Simulation summary

With rev-vdW-DF2//r2SCAN+rVV10, we obtain for F-decorated α-quartz SiO₂(0001) (9.7 per nm²) after adsorption of 5.6 HF per nm² (surface unit cell of 1.44 nm²) (remark: a rebuilt layer, which a real surface needn't reach) a shift of the vacuum level from the unmodified surface (against the potential deep in the slab) of 0.29 eV.
Calculations on the transition structure for the gas-phase conversion of MoCl₅ and SiH₃OH into Mo(OSiH₃)Cl₄ and HCl (doublet path; second reactant: a molecular model of a lone silanol, in its smallest model; surface modeled: silica) with ωB97X-D3(BJ) yield a magnitude of the imaginary frequency of 956 cm-1, a total Hirshfeld charge on the first reactant's atoms of 0.00 e and a net spin population on the first reactant's atoms of 0.99.
Calculations on carbon on the oxygen site in ferroelectric orthorhombic HfO₂ (3-fold Hf-coordinated O site, mean distance 2.10 Å, total magnetic moment 1 μB for q = +1 and 0 μB for q = 0, metastable configuration for q = +1) with HISS (remark: such values missed their lab check) yield a vertical emission energy if radiative (electron capture at charge +1) of 2.07 eV, a vertical photoionization energy (electron release from charge 0) of 4.49 eV, a vertical emission energy if radiative (hole capture at charge 0) of 2.48 eV and a vertical photoionization energy (hole release from charge +1) of 4.89 eV.
Calculations on an ordered monolayer of the alcohol C10H5F17O (R-OH → RO* + H*, R = 1H,1H,2H,2H-perfluorodecyl, H* on a surface anion) on bare tetragonal SrTiO3(001), SrO-ended with rev-vdW-DF2 (remark: not checked against measurements; a small difference, which magnifies errors) yield a reaction energy per added molecule (on going from 1.65 to 2.20 per nm², negative if favourable) of -1.8 eV and a reaction energy per added molecule (on going from 2.20 to 3.30 per nm², negative if favourable) of -1.5 eV.
Calculations on silver on the zinc site adjacent to nitrogen on the oxygen site in wurtzite ZnO (P6₃mc) (charge -1, spin 1/2, about C3v symmetry, nucleus: Zn with 1 N at 1.92 Å and 3 O at 1.99 to 2.02 Å, 1.92 Å from the atom with the most spin, mean of 3 alike) with PBEsol on HSE06 geometries (remark: the isotropic part lacks core polarization) yield an isotropic ⁶⁷Zn hyperfine coupling a of -15.2 MHz and an axial ⁶⁷Zn hyperfine coupling b (A∥ = a + 2b) of -2.30 MHz.
With PBEsol at r2SCAN's lattice, we obtain for an interstitial hydrogen atom adjacent to an interstitial hydrogen atom in 3C-SiC (3C, q = 0, Cs symmetry) a bond length H-C (at the defect) of 1.100 Å and a bond length H-Si (the shortest at the defect) of 1.499 Å.
With rev-vdW-DF2, we obtain for the band of the O-H stretch of weakly hydrogen-bonded OH bonded to Ga and In (one mode per cell) at the reacting site before the step O-H* + O-Si(SiCl3)Cl2* → (O)2Si(SiCl3)Cl* + HCl (earlier: Si2Cl6 binds at O-H and loses Cl as HCl; SiCl3 = trichlorosilyl) on amorphous InGaZnO4 with 6.9 OH per nm² (1.2 nm² cell) (remark: such values missed their lab check in r2SCAN+rVV10; one small patch, and a learned potential made the glass) a harmonic wavenumber of 3583 cm-1.
With DD-PBE0 on HSE06 geometries, we obtain for Tc on Al's site in α-Al2O3 (R-3c) (charge +3, spin 1/2, about C1 symmetry, nucleus: Al with 6 O at 1.79 to 2.11 Å, 2.91 Å from the atom with the most spin) a quadrupole coupling eQVzz/h of ²⁷Al of -4.19 MHz and a net spin on the atom (in its Voronoi cell) of 0.005 electrons.
Calculations on a surface F atom (bonded to Ti of the adsorbate; 0.4 Å above the adsorbate-free surface's top heavy atom) beside reacted Ti(NMe2)4 (split into C6H18FN3Ti (with F from the slab, with no bond to the surface) and C2H6N (on Si)) on Si(100)-(2×1), with one F on each dimer atom (coverage 0.85 per nm²) with r2SCAN on r2SCAN+rVV10 geometries (remark: other products may be lower) yield a Bader charge of F (ground state) of -0.76 e and a Bader charge of F (with the core hole, counting its charge) of -0.02 e.
With binary-encounter-Bethe (BEB) theory on Hartree-Fock orbitals with an ωB97M-V threshold, we obtain for gaseous SnMe(CF3) (name: methyl(trifluoromethyl)tin) (remark: this method missed its lab check) a peak total electron-impact ionization cross section of 10.7 Å².
Calculations on Rh(Me-amd)(CO)2 adsorbed on Rh(111) precovered with 15.9 Zn per nm² (1.57 nm² cell, Me-amd: N,N'-dimethylacetamidinate) with rev-vdW-DF2 yield a net Bader charge on the adsorbate of -0.41 e, a work function change on adsorption of -0.59 eV and a highest harmonic wavenumber of the adsorbate of 3030 cm-1.
With DD-r2SCAN, we obtain for carbon on the silicon site in beta-Si₃N₄ (spin-polarized, total moment 0 μB at charge state 0 and 1 μB at charge state -1) (remark: one charge is never the lowest (negative U); such values missed their lab check) a relaxation energy (charge 0, from the geometry of charge -1) of 1.67 eV, a Huang Rhys factor (charge 0, from the geometry of charge -1) of 21, an effective phonon energy (charge 0, along the 0/-1 configuration coordinate) of 74 meV, a relaxation energy (charge -1, from the geometry of charge 0) of 2.02 eV, a Huang Rhys factor (charge -1, from the geometry of charge 0) of 43 and an effective phonon energy (charge -1, along the 0/-1 configuration coordinate) of 43 meV.
With PBE0-D3(BJ)//ωB97X-D3(BJ), we obtain for the gas-phase ligand exchange TiHF3 + SiH4 → TiH2F2 + SiH3F (remark: not checked against measurements; the saddle lies below the separated products) an activation enthalpy at 298 K (from separated reactants, singlet path) of 82.0 kJ/mol.
Calculations on an In atom (bonded to 5 O; 3.67 Å from the defect) at interstitial H (charge +1; as a hydroxyl; nearest metals In at 2.5 Å, Zn at 2.5 Å, Zn at 2.8 Å, In at 2.9 Å and In at 3.0 Å) in amorphous oxide with a metal composition of In:Ga:Zn = 3:2:1 with r²SCAN (remark: not checked against measurements; a learned potential made the glass; without the cell's charged background, about 0.2 eV higher per unit of positive charge; with the core hole its sign may differ) yield an initial-state In 1s binding-energy shift (relative to its element's mean in the defect-free film) of 0.01 eV and an initial-state In 1s binding-energy shift (relative to the same atom without the defect) of -0.16 eV.
With HSE06 on r2SCAN geometries, we obtain for an O atom (bonded to 3 Ga; 2.92 Å from the defect) at an O vacancy holding two H (charge +2; as one H on metal and a hydroxyl; the missing O was bonded to 1 In, 1 Ga and 1 Zn; nearest metals Ga at 2.1 Å, Zn at 2.2 Å, In at 2.7 Å, Ga at 2.8 Å and Zn at 3.1 Å) in amorphous oxide with a metal composition of In:Ga:Zn = 1:4:1 (remark: such values missed their lab check; a learned potential made the glass; the sign means little, as η is near 1) a quadrupole coupling C_Q of ¹⁷O of 3.93 MHz.
With rev-vdW-DF2, we obtain for the band of the Ru-C stretch of C bonded to O and Ru (2 modes per cell) at the reacting site after the step W(CO)5* → W(CO)4* + CO* (earlier: W(CO)6 dissociates at its bond to CO) on pristine Ru(0001) slab (1.0 nm² supercell) (remark: the product may have lower forms) a mean length of the stretching bonds of 1.897 Å.
With DD-PBE0 on HSE06 geometries, we obtain for silicon on the gallium site adjacent to a vacancy on the gallium sublattice in zinc-blende GaP (charge -1, spin 1/2, about C1 symmetry, nucleus: P with 3 Ga at 2.31 to 2.33 Å, 3.63 Å from the atom with the most spin) (remark: rough, as it's sensitive to the k-mesh; the isotropic part lacks core polarization) an isotropic ³¹P hyperfine coupling a of 25.9 MHz and an axial ³¹P hyperfine coupling b (A∥ = a + 2b) of 5.86 MHz.
With HSE06 on r2SCAN geometries, we obtain for an O atom (bonded to 1 In and 2 Ga; 3.90 Å from the defect) at an O vacancy holding one H (charge +1; as H on metal; the missing O was bonded to 3 Ga; nearest metals Ga at 1.5 Å, Ga at 1.9 Å, Ga at 3.4 Å, Ga at 3.6 Å and Ga at 3.6 Å) in amorphous In-Ga-O with In:Ga = 1:5 (remark: such values missed their lab check; a learned potential made the glass; includes a lasting rearrangement of the glass) a quadrupole coupling C_Q of ¹⁷O of 5.98 MHz.
With ωB97M-V/SMD//B3LYP-D4, we obtain for the aqueous cleavage of the Ga-N bond of Ga(OH)2(H2O)-NHGa(OH)2(H2O) (a cluster model of GaN) by HCl (3 further explicit waters, etchant at 1 mol/L, its parts already together, a path on which the metal first binds the new group) (remark: this method missed its lab check; includes the metal's uptake of water; the metal may hold too few waters; forms with a further bridge, which can be much lower, were left out) an electronic energy of the reactant complex relative to the separated reactants of -105.3 kJ/mol.
Calculations on fluorine on the oxygen site adjacent to yttrium on the zirconium site in monoclinic ZrO₂ (P2₁/c) (charge -1, spin 1/2, on the O site with 3 Zr at a mean 2.09 Å, about C1 symmetry, nucleus: Y with 6 O at 2.16 to 2.34 Å and 1 F at 2.24 Å, part of the defect, 4.24 Å from the atom with the most spin) with r2SCAN on HSE06 geometries yield a net spin on the atom (in its Voronoi cell) of 0.000 electrons.
Calculations on H2O adsorbed on Mo(321) precovered with 3.0 (CH3)3CN per nm² (1.67 nm² cell) with rev-vdW-DF2 (remark: the layer rearranges into a lower form than its reference; the search may have missed a lower arrangement of the layer) yield a net Bader charge on the adsorbate of -0.05 e, a work function change on adsorption of -0.04 eV and a highest harmonic wavenumber of the adsorbate of 3559 cm-1.
With r2SCAN+rVV10, we obtain for GaN (wurtzite), Ca content 16.7% and Si content 16.7% of cation sites ((0001) film, 0% epitaxial strain, one Ga₃₂Ca₈Si₈N₄₈ SQS supercell) (remark: not checked against measurements) a static permittivity perpendicular to c (at fixed strain) of 10.68 and a static permittivity along c (at fixed strain) of 11.90.
With r²SCAN, we obtain for Si on Y's site next to interstitial H in cubic Y2O3 (Ia-3) (charge 0, C3 symmetry, local vibrational mode: the 2nd highest of 4, a bend or wag of H across its bond to Si, 2-fold degenerate) (remark: the structure may be metastable in r2SCAN) a harmonic wavenumber of 920 cm-1, a harmonic wavenumber (from the fewer displacements used to compare functionals) of 922 cm-1 and a harmonic wavenumber (D in place of the defect's H) of 675 cm-1.
With rev-vdW-DF2 on r2SCAN+rVV10 geometries, we obtain for the reaction Si-O + CH3OH → Si-OCH3 + H-O of one molecule with one Si-O bond in glassy La₂Si₂O₇ (minimum from a search over such bonds) (remark: the same calculation in r2SCAN+rVV10 missed its lab check on reaction energies; a learned potential made the glass; the search is unsure in glasses with a metal; includes a lasting rearrangement of the glass) a reaction energy (from the free gas and the empty glass, negative if favourable) of -0.62 eV.
Calculations on the reaction Ni(tmeda)(C2H4)Cl* → Ni(tmeda)Cl* + C2H4* on Al-terminated Ni2Al3(10-11) (tmeda: tetramethylethylenediamine) with harmonic transition-state theory on rev-vdW-DF2 (remark: this method missed its lab check on barriers; the saddle has no imaginary mode on a rigid slab) yield a log10 of the forward rate constant in s⁻¹ (200 °C) of 12.5, a log10 of the forward rate constant in s⁻¹ (300 °C) of 12.5, a log10 of the forward rate constant in s⁻¹ (400 °C) of 12.5 and a log10 of the backward rate constant in s⁻¹ (300 °C, per site at unit coverages) of -4.4.
With harmonic transition-state theory on RPBE//rev-vdW-DF2, we obtain for the reaction TaI₅* + H* → TaI₄* + HI* on Si-terminated TaSi₂(10-12) precovered with 13.8 H per nm² (1.53 nm² surface supercell) (remark: the surface itself rearranges; the layer rearranges into a higher form than its reference, and a lower one may exist; only an estimate, as no saddle converged; may be too fast, as any rise to the separated fragments isn't counted) a log10 of the forward rate constant in s⁻¹ (200 °C, per site at unit coverages) of -8.5, a log10 of the forward rate constant in s⁻¹ (300 °C, per site at unit coverages) of -4.8 and a log10 of the forward rate constant in s⁻¹ (400 °C, per site at unit coverages) of -2.2.
Calculations on Cl on O's site next to Mg on Ga's site in beta-Ga2O3 (C2/m) (charge +1, spin 1/2, on the O site with 3 Ga at a mean 1.91 Å and the Ga site with 6 O at a mean 2.00 Å, about C1 symmetry, nucleus: Cl with 2 Ga at 2.24 to 2.40 Å and 1 Mg at 2.40 Å, part of the defect, 3.14 Å from the atom with the most spin) with r2SCAN on HSE06 geometries yield a quadrupole coupling eQVzz/h of ³⁵Cl of -18.7 MHz and a net spin on the atom (in its Voronoi cell) of 0.000 electrons.
Calculations on the aqueous cleavage of the Zn-S bond of Zn(OH)(H2O)2-SH (a cluster model of ZnS) by H3PO4 (3 further explicit waters, etchant at 1 mol/L, a path on which the metal first binds the new group) with ωB97M-V/C-PCM//B3LYP-D4 (remark: this method missed its lab check; includes the metal's uptake of water; the metal may hold too few waters) yield a Gibbs energy of the reactant complex relative to the separated reactants (25 °C) of -47.6 kJ/mol, a Gibbs energy of the first transition state relative to the separated reactants (Zn-O forms, 25 °C) of -34.8 kJ/mol, a Gibbs energy of the intermediate relative to the separated reactants (with the bond whole and a new group other than water on the metal, 25 °C) of -66.7 kJ/mol, a Gibbs energy of the second transition state relative to the separated reactants (Zn-S breaks, 25 °C) of -13.8 kJ/mol and a Gibbs energy of the product complex relative to the separated reactants (25 °C) of -17.5 kJ/mol.
With r2SCAN+rVV10//rev-vdW-DF2, we obtain for CH2CHCH2 adsorbed on Si-terminated NiSi2(111) precovered with 7.8 Si per nm² (1.15 nm² cell) (remark: the same calculation in rev-vdW-DF2 missed its lab check on clean surfaces; the surface itself rearranges) a formation energy (against CH4(g) and H2(g)) of 1.72 eV and a change in adsorption energy from the clean surface (positive if weaker) of -0.69 eV.
Calculations on gallium on the magnesium site adjacent to scandium on the magnesium site in MgO (Fm-3m) (charge +1, spin 1/2, about C2v symmetry, nucleus: O with 1 Ga at 2.02 Å and 5 Mg at 2.11 to 2.15 Å, 2.02 Å from the atom with the most spin, mean of 2 alike) with HSE06 (remark: this charge is never the stable one) yield a principal ¹⁷O hyperfine value (smallest in size) of -78.8 MHz, a principal ¹⁷O hyperfine value (middle in size) of -78.8 MHz, a principal ¹⁷O hyperfine value (largest in size) of -105 MHz and a core-polarization part of the isotropic ¹⁷O hyperfine coupling of 5.37 MHz.
Calculations on single Mn atom on free-standing ML 1H-MoSe₂ with a pair of nearest-neighbour vacant Se columns with HSE06+rVV10 on r2SCAN+rVV10 geometries (remark: not checked against measurements; the path didn't fully converge; a trap on the path costs more to leave; assumes that the spin changes freely; leaving the opening costs more) yield a barrier to pass through the sheet from where it lands of 0.31 eV.
Calculations on a Zn atom (neighbours O at 1.88, 1.88 and 1.90 Å; nearest metal Zn at 2.80 Å; 1.69 Å from the defect) at an O vacancy with one H 4.0 Å away (charge 0; as H on metal; the missing O was bonded to 1 Ga and 3 Zn; the metals nearest to the vacant site are Zn at 1.6 Å, Zn at 1.7 Å, Zn at 1.8 Å, Zn at 3.5 Å and Zn at 3.5 Å) in amorphous oxide with a metal composition of In:Ga:Zn = 1:3:6 with r²SCAN (remark: a learned potential made the glass; this form is never the stable one in HSE06) yield a net s spin on the atom (in its PAW sphere) of -0.003 electrons, a net p spin on the atom (in its PAW sphere) of 0.006 electrons and a net d spin on the atom (in its PAW sphere) of 0.015 electrons.